{"compound": "In-Zn-O in the amorphous phase (In:Zn at. ratio 2:1)", "system": "O atom (bonded to 4 In; 2.94 Å from the defect) at an O vacancy holding one H (charge +1; as H on metal; the missing O was bonded to 4 In; nearest metals In at 1.9 Å, In at 2.4 Å, In at 2.4 Å, In at 2.8 Å and Zn at 3.5 Å)", "method": "HSE06 on r²SCAN geometries", "remark": "such values missed their lab check; a learned potential made the glass", "¹⁷O quadrupolar coupling constant C_Q [MHz]": 2.62}
{"compound": "otherwise H-saturated Si(111) surface", "system": "band of the Si-Si stretch of SiH2 bonded to Cl and Si (mixed with the motion of the slab's own bonds; one mode per cell) at the reacting site after the step SiH2Cl2(g) → SiH2Cl* + Cl* (at two neighbouring top atoms (bare Si and bare Si)), cell area 1.2 nm²", "method": "DFT (PBEsol)", "remark": "the product may have lower forms", "mean bond length ⟨r⟩ of the stretching bonds [Å]": 2.354}
{"compound": "gas-phase dissociative ionization e⁻ + Ga(NH2)(NHtBu)2 → Ga(NHtBu)2⁺ + NH2 + 2 e⁻", "method": "B2GP-PLYP-D3(BJ)//ωB97X-D3(BJ)", "remark": "not checked against measurements", "thermochemical threshold at 0 K [eV]": 9.53}
{"compound": "CaF2 (111)", "system": "reaction Ca(OCH3)* + F* + Si(CH3)3(OCH3)(g) → Ca(OCH3)2* + SiF(CH3)3(g) at a top Ca atom (originally bonded to 7 F), 1.52 nm² surface cell", "method": "HSE06-D3(BJ)//r²SCAN+rVV10", "remark": "not checked against measurements", "ligand uptake energy (negative = exothermic) [eV]": 0.19}